{"compound": "Ba₈Sn₃GeP₈", "space_group": "P1, No. 1", "method": "PBEsol", "enthalpy of mixing ΔH_mix from the P21/c end members Ba₂GeP₂ and Ba₂SnP₂ [meV per atom]": 4.422}
{"compound": "Ba₄SnGeP₄", "space_group": "P2₁, No. 4", "method": "rMS-RPBEl", "remark": "doubtful: it includes the strain energy of another functional's geometry", "enthalpy of mixing ΔH_mix from the P21/c end members Ba₂GeP₂ and Ba₂SnP₂ [meV per atom]": 6.866}